Computed values

## one K atom on free-standing pristine monolayer 1T-HfSe2, where it lands
r2SCAN+rVV10 results
remark: this method missed its lab check
normal distance to the central plane of the 2D layer: 3.87 Å